At the DFT-PBEsol level, Ti3HfC3 (space group Cmcm) shows a Debye temperature Θ_D from the average sound velocity of 641.9 K.